orthorhombic Ge4La3 [Cmcm] by r2SCAN → states at the Fermi level 0.42 per eV per atom
monoclinic Cl5PaRb [C2/c] by r²SCAN+rVV10 → band centre from the valence band top (filled shells, Cl 3p) -4.00 eV
NaLiCu2Cl4 [I-42m] by r²SCAN shifted to the HSE06 gap → onset of direct absorption at 1 per μm 3.55 eV, calculated onset above band gap 0.04 eV, onset of direct absorption at 10 per μm 5.34 eV, direct absorption at 589 nm 0.00 per μm, efficiency of an ideal solar cell 0.5 μm thick by direct absorption 1.0 %
V5P2N [Pbam] by r2SCAN → width of hyperbolic range 0.00 eV, mean interband ε2 from 800 to 2500 nm 60
hexagonal C2SSnY4 [P-6m2] by r2SCAN → unscreened plasma energy of free electrons 3.27 eV, least unscreened plasma energy over polarisations 0.22 eV, lowest plasmon 0.88 eV, interband onset 0.87 eV, width of clear window above plasmon 0.00 eV, sunlight absorbed by an opaque piece 58 %
monoclinic FeMoO8Sr4 [C2/m] by r²SCAN+U → volume 13.9 Å³ per atom
monoclinic BaBr6Cs2Li2 [C2/m] by HSE06 → calculated least direct gap 5.50 eV, calculated band gap with spin-orbit coupling 5.45 eV
cubic Al18Mg3Ti2 [Fd-3m] by r2SCAN → interband ε2 (0.5 eV) 139, interband ε2 (0.75 eV) 91, interband ε2 (1 eV) 96, interband ε2 (1.25 eV) 73, interband ε2 (1.5 eV) 53, interband ε2 (2 eV) 33
tetragonal Cs4I5K [I4/mmm] by HSE06 → calculated least direct gap 4.89 eV, calculated band gap with spin-orbit coupling 4.55 eV, calculated least direct gap with spin-orbit coupling 4.55 eV
tetragonal Al4Pt3RuY2 [P-4m2] by r2SCAN → interband ε2 (3 eV) 7.9, interband ε2 (5 eV) 6.8
triclinic Br8CoFe2K [P1] by r²SCAN+U+rVV10 → electron density of states mass 7.9 m_e, effective density of conduction states at 300 K 5.6e+20 per cm³, distance to the next conduction band of its spin 0.05 eV, distance to the conduction bottom of the other spin 1.11 eV, hole mass 9.4 m_e, hole density of states mass 6.4 m_e
tetragonal Cu12Hf [I4/mmm] by r2SCAN → formation energy 0.00 eV per atom
trigonal MnO6TaV [P-31c] by r²SCAN+U → volume 11.1 Å³ per atom
Sr2Pt6BSb [R-3m] by r2SCAN → reflectance (450 nm) 51 %, reflectance (550 nm) 59 %, reflectance (633 nm) 61 %, reflectance (650 nm) 62 %
monoclinic Mg2O8SnTa2 [C2/c] by r2SCAN → field gradient Vzz (Ta) 22.2 ×10²¹ V/m², field gradient's asymmetry (Ta) 0.67, quadrupole coupling size (Ta) 1704 MHz, highest NQR line (Ta) 348 MHz
tetragonal Sb2Si2TaTi [P4mm] by r2SCAN → nearest neighbours (Si–Si) 2.57 Å, nearest neighbours (Ti–Si) 2.67 Å, nearest neighbours (Ta–Si) 2.68 Å, nearest neighbours (Ti–Sb) 2.80 Å, nearest neighbours (Ta–Sb) 2.85 Å
rhombohedral Cl8Cs3PbTl3 [R-3m] by r²SCAN+rVV10 → electron effective mass 0.58 electron masses
tetragonal Au3Ca2GaGe4 [P-4m2] by r2SCAN → interband ε2 (3 eV) 14, interband ε2 (5 eV) 6.4
rhombohedral FHKRb [R3m] by r2SCAN → electron density of states mass 0.55 m_e, effective density of conduction states at 300 K 1e+19 per cm³, distance to the next conduction band 2.60 eV, hole mass 5.5 m_e, hole density of states mass 13 m_e, effective density of valence states at 300 K 1.2e+21 per cm³
ZrIr4Zn2Ga [P4/mmm] by r2SCAN → absorption of a small sphere in water (400 to 700 nm) 10 μm²/μm³, absorption of a small sphere in water (700 to 1350 nm) 6.1 μm²/μm³
Sc3MgIr4 [R-3m] by r2SCAN → electrons per atom (filled shells, Sc 3d) 1.9, band centre from the Fermi level (filled shells, Sc 3d) -2.70 eV, electrons per atom (filled shells, Ir 5d) 8.2, band centre from the Fermi level (filled shells, Ir 5d) -2.63 eV
monoclinic In2S2Te2Zn [C2] by r²SCAN+rVV10 shifted to the HSE06 gap → refractive index at 589 nm (along b) 2.99, refractive index at 589 nm (at 29° from c) 3.06, refractive index at 589 nm (at 15° from a) 3.21
Ag5In4 [P-1] by r2SCAN → permittivity at 633 nm (ε1) -22, permittivity at 633 nm (ε2) 14
triclinic C8H7N3O3S [P-1] by r²SCAN+rVV10 → mean Bader charge (C) 0.66 e, mean Bader charge (H) 0.08 e, mean Bader charge (O) -1.18 e, mean Bader charge (N) -0.93 e, mean Bader charge (S) 0.49 e